DFT results

CCSD(T)//ωB97X-D3(BJ) predicts that the reaction Mg(SiH3)2(g) + e⁻ → Mg(SiH3)(g) + SiH3⁻(g) (remark: not checked against measurements) has a thermochemical threshold energy at 0 K of 1.17 eV. ωB97X-D3(BJ) predicts that the gas-phase insertion MoOCl4 + SiH2 → MoO(SiH2Cl)Cl3 (remark: a species has a lower, rearranged form) has a Hirshfeld charge on the Mo in the product of 0.69 e and a Hirshfeld charge on the Si in the product of 0.20 e. HSE06+rVV10 on r2SCAN+rVV10 geometries gives Na adatom on a free-standing 1T-TiS2 monolayer with a nearest-neighbour S divacancy across the layer, one vacancy in the top and one in the bottom face (remark: not checked against measurements; the empty opening is metastable; assumes that the spin changes freely) a barrier to pass through the sheet from where it lands of 1.92 eV. r2SCAN gives substitutional Pt adjacent to an interstitial Na atom (Pt_Si–Na_i) in diamond cubic Si (total magnetic moment 1 μB for q = +2 and 0 μB for q = +1) (remark: the spin is unsure; the pair isn't bound at some charges; one charge would lose its carrier to a band; other motions may carry the capture; the carrier changes its orbital on the way; such barriers missed their lab check, and real ones can be far lower) a Marcus capture barrier (electron capture at charge +2) of 1.32 eV. rev-vdW-DF2 on r2SCAN+rVV10 geometries gives the reaction Si-O + H2O → Si-OH + H-O of one molecule with one Si-O bond in amorphous phase of MgSiO3 (one bond selected for low product energy, r = 1.71 Å, CN(attacked Si) = 4 O, CN(leaving O) = 2 Si + 1 Mg, angles to the bond at the leaving atom 112° and 112°) (remark: barely checked against measurements; a learned potential made the glass; other bonds change too; probably about 0.2 eV too low, to judge by coupled cluster on molecules; the search is unsure in glasses with a metal; counted from a lower form of the glass) a transition-state energy (relative to the free gas and the empty glass) of 2.00 eV. HSE06 on r2SCAN geometries predicts that an H atom (neighbours In at 1.92 Å (which has 5 O), In at 2.17 Å (5 O); nearest O at 2.53 and 2.60 Å) at an O vacancy holding two H (charge 0; as two H on metals; the missing O was bonded to 2 In and 2 Zn; nearest metals Zn at 2.1 Å, In at 2.2 Å, Zn at 2.6 Å, In at 3.2 Å and Ga at 3.4 Å) in amorphous InGaZnO4 with a low mass density of 5.24 g cm⁻³ (remark: such values missed their lab check, which had only other elements; a learned potential made the glass; includes a lasting rearrangement of the glass) has a quadrupole coupling C_Q of ²H of 0.033 MHz and a field-gradient asymmetry η of 0.58. r2SCAN+rVV10 gives bis(cyclopentadienyl)cobalt adsorbed on a full inhibitor layer of (dimethylamino)trimethylsilane (bound by SiMe3(NMe2) → SiC5H14N* + ½ H2; 2.0 per nm²), less one molecule per cell, on clean Co(0001) surface (supercell area of 1.47 nm²) (remark: not checked against measurements) a molecular adsorption energy (negative if bound) of -1.14 eV. harmonic transition-state theory on optB88-vdW//rev-vdW-DF2 gives the surface reaction [Ni(CH3C(O)CHC(CH2)O)(acac)]_ad → [Ni(acac)]_ad + [CH3C(O)CHC(CH2)O]_ad on the (111) facet of Ni (acac: acetylacetonate) (remark: the same calculation in rev-vdW-DF2 missed its lab check on barriers) a log10 of the forward rate constant in s⁻¹ (200 °C) of 3.4, a log10 of the forward rate constant in s⁻¹ (300 °C) of 5.2, a log10 of the forward rate constant in s⁻¹ (400 °C) of 6.4 and a log10 of the backward rate constant in s⁻¹ (300 °C, per site at unit coverages) of 8.6. LDA gives polar Pca2₁ ZrO2 containing Gd on 6.25% of cation sites together with compensating O-site vacancies on 1.56% of O sites ((111) film, 0% biaxial strain, Zr30Gd2O63 SQS cell, homogeneous polarization switching with polar and spacer layers interchanged) (remark: the same calculation in r2SCAN+rVV10 missed its lab check; real films switch at far lower fields) an intrinsic coercive field from the path's steepest slope (forward) of 7.1 MV/cm and an intrinsic coercive field from the path's steepest slope (backward) of 5.7 MV/cm. HSE06 (relaxed in HSE06) gives interstitial H in amorphous In-Zn oxide (In:Zn = 1:3) (Fermi level at the conduction band minimum, against ½H2) (remark: a learned potential made the glass; not checked against measurements) a standard deviation over sites of the formation energy (charge +1) of 0.19 eV. HSE06 on r2SCAN geometries gives 4H-SiC (P63mc) with Sn on 2.08% of the Si sites (1.0×10²¹ cm⁻³) (periodic array of neutral dopants, site beside 4 C (hexagonal), at the undoped r2SCAN lattice, site symmetry 3m, no spin-orbit coupling) (remark: not checked against measurements; another form is close in energy, and other methods may prefer it) a band velocity relative to the undoped band's (corrected for the array's band folding, conduction band, at the level that one electron per dopant would reach) of 1, a spectral weight kept by the unfolded band (conduction band, at the level that one electron per dopant would reach) of 98 %, a share of the band on Sn (conduction band, at the level that one electron per dopant would reach) of 1.2 % and a share of the band on the replaced atom before doping (conduction band, at the level that one electron per dopant would reach) of 1.5 %. ωB97M-V//ωB97X-D3(BJ) predicts that gaseous n-C3F7OCH3 (name: heptafluoropropyl methyl ether) (remark: not checked against measurements; spin-contaminated) has an anion vertical detachment energy (the anion is in loosely held pieces) of 5.36 eV. RPBE predicts that Bi segregated at the Σ9 (221)[1-10] symmetric tilt grain boundary in fcc Al (one impurity atom per 0.96 nm²) (remark: only its sign in r2SCAN was checked against measurements) has a Rice-Wang change in the work of separation per solute atom (negative if embrittling) (solute left where the cleavage finds it) of -1.19 eV. HSE06 + Boltzmann transport with a constant mean free path gives InTaS2 (P-6m2) (r2SCAN-relaxed structure) (remark: not checked against measurements) a transverse orbital magnetoresistance Δρ/ρ (averaged over three axes, with field times mean free path at 100 T nm) of 1.2 %, a transverse orbital magnetoresistance Δρ/ρ (averaged over three axes, with field times mean free path at 1000 T nm) of 34 %, a longitudinal orbital magnetoresistance Δρ/ρ (averaged over three axes, with field times mean free path at 100 T nm) of 0.35 % and a longitudinal orbital magnetoresistance Δρ/ρ (averaged over three axes, with field times mean free path at 1000 T nm) of 6.4 %. ωB97M-V//ωB97X-D3(BJ) predicts that the reaction SnCl4(OH2)⁺(g) → SnCl4(g) + H2O⁺(g) (remark: not checked against measurements) has a dissociation energy at 0 K of 2.46 eV. RPBE//r2SCAN+rVV10 gives the reaction Hf(NMe2)4 → C8H23HfN4* + H* (by C-H scission; Hf(NMe2)4 = tetrakis(dimethylamido)hafnium) on clean W(110) surface (supercell area of 1.13 nm²) (remark: r2SCAN+rVV10 missed its lab check on barriers) an activation barrier (from the adsorbed state) of 0.41 eV and a transition-state energy (relative to the separated reactants) of 0.22 eV. r2SCAN + Boltzmann transport with a constant mean free path gives La2H5 (I4_1/amd) (r2SCAN-relaxed structure) (remark: not checked against measurements) a transverse orbital magnetoresistance Δρ/ρ (averaged over three axes, with field times mean free path at 100 T nm) of 1.2 %, a transverse orbital magnetoresistance Δρ/ρ (averaged over three axes, with field times mean free path at 1000 T nm) of 34 %, a longitudinal orbital magnetoresistance Δρ/ρ (averaged over three axes, with field times mean free path at 100 T nm) of 0.27 % and a longitudinal orbital magnetoresistance Δρ/ρ (averaged over three axes, with field times mean free path at 1000 T nm) of 7.5 %. rev-vdW-DF2 gives loss of one H atom from adsorbed CH2C to the surface, forming CHC* and H*, on Si-terminated NiSi2(111) a C-H distance in the transition state (breaking bond) of 1.48 Å, a magnitude of the transition state's imaginary frequency (rigid slab) of 938 cm-1, a net Bader charge on the adsorbate in the transition state of -1.07 e and a zero-point correction to the forward barrier of -0.20 eV. B2GP-PLYP-D3(BJ)//ωB97X-D3(BJ) gives gaseous Co(CO)(NO)(CNMe) (name: carbonyl(methyl isocyanide)(nitrosyl)cobalt) (remark: an electronic state is unsure) a vertical ionization energy of 7.55 eV. transition-state theory on optB88-vdW//r2SCAN+rVV10 predicts that MoF6 adsorbed on a full inhibitor layer of 3-hexyne (bound by hexyne → C6H9* + ½ H2; 2.8 per nm²), less one molecule per cell, on clean TiN(100) (supercell area of 1.78 nm²) (remark: not checked against measurements; its electronic state is in doubt; with estimated vibrations) has a Arrhenius activation energy of molecular desorption (400 °C) of 4.31 eV, a log10 of the rate constant of molecular desorption in s⁻¹ (250 °C) of -23.8, a log10 of the rate constant of molecular desorption in s⁻¹ (400 °C) of -14.5 and a log10 of the rate constant of molecular desorption in s⁻¹ (550 °C) of -8.6. harmonic transition-state theory on optB88-vdW//rev-vdW-DF2 gives the reaction CH3NH2* → CH3* + NH2* on Mo(110) (remark: the same calculation in rev-vdW-DF2 missed its lab check on barriers; a lower path, on which other bonds change too, may exist; probably too high; only an estimate, as no saddle converged) a log10 of the forward rate constant in s⁻¹ (200 °C) of -1.8, a log10 of the forward rate constant in s⁻¹ (300 °C) of 0.6, a log10 of the forward rate constant in s⁻¹ (400 °C) of 2.4, a log10 of the backward rate constant in s⁻¹ (300 °C, per site at unit coverages) of -10.0 and a log10 of the reaction probability per collision from the gas (300 °C) of -4.9. B3LYP-D4/C-PCM predicts that the intermediate formed during F⁻-induced Si–N scission of the SiBN model cluster Si(NH2)3-NHBH2 in water (3 further explicit waters, etchant at 1 mol/L, associative path; at this point: adduct) has a Si-N distance (bond to the leaving group) of 1.865 Å, a Si-F distance (new bond) of 1.826 Å and an angle between the new bond and the bond to the leaving group of 178 degrees. r2SCAN+rVV10 gives initially bare InP(110), after adsorbing 16.3 F per nm² (1.47 nm² cell) (remark: a rebuilt layer, which a real surface needn't reach; from a provisional projection) a mean F-P ICOHP (added F bonded to 1 P) of -9.21 eV and a mean F-P bond order ICOBI (added F bonded to 1 P) of 0.72. r2SCAN+rVV10//rev-vdW-DF2 predicts that the bond-breaking step that turns adsorbed CH3CCHC(CH2)O into adsorbed CH3CCHCCH2 plus oxygen adatom on Co/Si-terminated CoSi(100) (remark: not checked against measurements; the slab's lower magnetic state isn't used) has a reaction energy (each species adsorbed separately) of -0.64 eV.